{"compound": "Al7 In1 N4 P4", "space_group": "Cm", "system": "biaxial ε∥ = +1%, (010) plane", "method": "DFT (PBE)", "remark": "doubtful: the gap is so narrow that the bands may be inverted", "electron effective mass m* [m_0]": 0.21}
{"compound": "La2ScAlO6", "space_group": "Fm-3m", "method": "r2SCAN meta-GGA", "electron effective mass m* [m_0]": 0.61}
{"compound": "As1 B1 Ga1 N1", "space_group": "P-6m2", "method": "DFT-LDA", "electron effective mass m* [m_0]": 0.17}
{"compound": "orthorhombic germanium(II) sulfide", "space_group": "Pnma", "method": "rev-vdW-DF2", "electron effective mass m* [m_0]": 0.26}
{"compound": "InGaSe2", "system": "sheet", "method": "rev-vdW-DF2", "electron effective mass m* [m_0]": 0.16}
{"compound": "K1 La2 O6 Ta1", "space_group": "P21/c", "method": "optB88-vdW", "electron effective mass m* [m_0]": 1.05}
{"compound": "B2 N1 P1", "space_group": "P-6m2", "method": "r2SCAN+D4", "electron effective mass m* [m_0]": 0.12}
{"compound": "H2 K1 O3 P1 S1", "space_group": "Cm", "system": "biaxial ε∥ = +2%, (100) plane", "method": "DFT (PBE)", "electron effective mass m* [m_0]": 0.46}